Calculated properties

Q: What does DD-r2SCAN give for Sb on Si's site next to Te on Si's site in diamond cubic Si (Fd-3m) (net spin 0 μB at charge +1 and 1 μB at charge 0) (remark: it has rearranged away from the named sites; depends on the cell's size)?
A: The mass-weighted displacement ΔQ between the charge states (+1/0) is 0.83 amu^½ Å and the largest displacement of an atom between the charge states (+1/0) is 0.06 Å.

Task: estimate the r2SCAN result for the (V$_{\mathrm{Hf}}$ + V$_{\mathrm{O}}$) complex in baddeleyite-type hafnium oxide (O site type: 3 × Hf at mean 2.08 Å, spin polarization 0 μB at q = 0 and 1 μB at q = -1, metastable minimum used for q = 0) (remark: one charge is never the lowest (negative U)).
Answer: mass-weighted displacement ΔQ between the charge states (0/-1) 7.90 amu^½ Å and largest displacement of an atom between the charge states (0/-1) 1.54 Å

Task: estimate the HSE06 result for the (Ge$_{\mathrm{Si}}$ + V$_{\mathrm{C}}$) complex in 4H-silicon carbide (hk pair with h on the Si sublattice and k on the C sublattice, net magnetic moment 1 μB when the charge is +1 and 0 μB when it is 0).
Answer: mass-weighted displacement ΔQ between the charge states (+1/0) 1.98 amu^½ Å and largest displacement of an atom between the charge states (+1/0) 0.16 Å